Calculated properties

hafnon (HfSiO4), O-site N, net spin moment: 1 μB for charge 0, 0 μB for charge -1 / DFT-HSE06 / configuration-coordinate difference ΔQ between the q = 0 and q = -1 equilibrium geometries: 2.64 amu^½ Å / largest atom displacement on changing charge state, 0/-1: 0.13 angstrom
orthorhombic Si2N2O (Cmc21), Si-site vanadium, net spin moment: 0 μB for charge +1, 1 μB for charge 0 / DD-r²SCAN / configuration-coordinate difference ΔQ between the q = +1 and q = 0 equilibrium geometries: 1.34 amu^½ Å / largest atom displacement on changing charge state, +1/0: 0.16 angstrom
wurtzite ZnO, Zn-site Mo, net spin moment: 1 μB for charge +3, 2 μB for charge +2 / DFT-HSE06 / configuration-coordinate difference ΔQ between the q = +3 and q = +2 equilibrium geometries: 2.66 amu^½ Å / largest atom displacement on changing charge state, +3/+2: 0.19 angstrom
an O vacancy near the interface of amorphous SiO2 on β-Ga2O3(-201), 3.7 Å into the β-Ga2O3 from interface 1, at a site bonded to 3 Ga / DFT-HSE06 (remark: one site in one model; a nearby site is lower; a lower state of another sort isn't counted; not converged with the cell's size; this method missed its lab check; includes rebonding) / configuration-coordinate difference ΔQ between the +2 and 0 charge states: 15.7 amu^½ Å
bixbyite In2O3 (Ia-3), interstitial H next to interstitial O, net spin 1 μB at charge 0 and 0 μB at charge -1 / DFT-r2SCAN (remark: one charge is never the lowest (negative U)) / configuration-coordinate difference ΔQ between the q = 0 and q = -1 equilibrium geometries: 3.48 amu^½ Å / largest atom displacement on changing charge state, 0/-1: 0.18 angstrom
alpha-Al2O3, Al-site C, net spin moment: 2 μB for charge +3, 1 μB for charge +2 / HISS / configuration-coordinate difference ΔQ between the q = +3 and q = +2 equilibrium geometries: 1.66 amu^½ Å / largest atom displacement on changing charge state, +3/+2: 0.18 angstrom
m-HfO2, Hf-site W neighboring an O vacancy, on O bonded to 3 Hf at 2.08 Å on average, magnetization 2 μB per cell at charge 0 and 3 μB per cell at charge -1, not the lowest-energy form at charge 0 / DD-r²SCAN / configuration-coordinate difference ΔQ between the q = 0 and q = -1 equilibrium geometries: 2.17 amu^½ Å / largest atom displacement on changing charge state, 0/-1: 0.16 angstrom
β-Si3N4 (P63/m), O in an interstitial position neighboring O in an interstitial position, total spin moment of 0 μB in the -2 charge state and 1 μB in the -3 charge state, with a metastable structure in the -2 charge state / DFT-HSE06 (remark: one charge is never the lowest (negative U); the pair isn't bound at some charges) / configuration-coordinate difference ΔQ between the q = -2 and q = -3 equilibrium geometries: 3.94 amu^½ Å / largest atom displacement on changing charge state, -2/-3: 0.54 angstrom
rutile TiO2 (P42/mnm), Al on Ti's site, net spin 1 μB at charge 0 and 0 μB at charge -1 / HISS (remark: depends on the cell's size) / configuration-coordinate difference ΔQ between the q = 0 and q = -1 equilibrium geometries: 3.41 amu^½ Å / largest atom displacement on changing charge state, 0/-1: 0.29 angstrom
tetragonal SrTiO3, Ti-site Pt, net spin moment: 0 μB for charge 0, 1 μB for charge -1 / DFT-r2SCAN (remark: one charge would lose its carrier to a band; depends on the cell's size; may include a distortion of the host itself) / configuration-coordinate difference ΔQ between the q = 0 and q = -1 equilibrium geometries: 5.81 amu^½ Å / largest atom displacement on changing charge state, 0/-1: 0.33 angstrom
3C-SiC, Si-site Au, net spin moment: 3 μB for charge 0, 2 μB for charge -1 / DD-r²SCAN (remark: the spin is unsure) / configuration-coordinate difference ΔQ between the q = 0 and q = -1 equilibrium geometries: 1.12 amu^½ Å / largest atom displacement on changing charge state, 0/-1: 0.06 angstrom
monoclinic ZrO2, Zr-site Pb, net spin moment: 1 μB for charge -1, 0 μB for charge -2 / DD-r²SCAN (remark: one charge is never the lowest (negative U)) / configuration-coordinate difference ΔQ between the q = -1 and q = -2 equilibrium geometries: 1.69 amu^½ Å / largest atom displacement on changing charge state, -1/-2: 0.15 angstrom
wurtzite BeO, O vacancy, net spin moment: 0 μB for charge -2, 1 μB for charge -3 / DFT-HSE06 (remark: one charge is never the lowest (negative U)) / configuration-coordinate difference ΔQ between the q = -2 and q = -3 equilibrium geometries: 2.58 amu^½ Å / largest atom displacement on changing charge state, -2/-3: 0.63 angstrom
diamond cubic Si (Fd-3m), Zn substitutional neighboring F in an interstitial position, net spin moment: 2 μB for charge +1, 1 μB for charge 0 / DD-r²SCAN (remark: the spin is unsure) / configuration-coordinate difference ΔQ between the q = +1 and q = 0 equilibrium geometries: 3.00 amu^½ Å / largest atom displacement on changing charge state, +1/0: 0.49 angstrom
cubic Y2O3 (Ia-3), Y-site Ni, on Y bonded to 6 O at 2.28 Å on average, magnetization 1 μB per cell at charge -2 and 0 μB per cell at charge -3, not the lowest-energy form at charge -2 / DD-r²SCAN (remark: it has rearranged away from the named sites) / configuration-coordinate difference ΔQ between the q = -2 and q = -3 equilibrium geometries: 3.88 amu^½ Å / largest atom displacement on changing charge state, -2/-3: 0.45 angstrom
diamond-cubic Ge (Fd-3m), Ga substitutional neighboring a S substitutional, net spin moment: 0 μB for charge +1, 1 μB for charge 0 / HISS / configuration-coordinate difference ΔQ between the q = +1 and q = 0 equilibrium geometries: 1.47 amu^½ Å / largest atom displacement on changing charge state, +1/0: 0.08 angstrom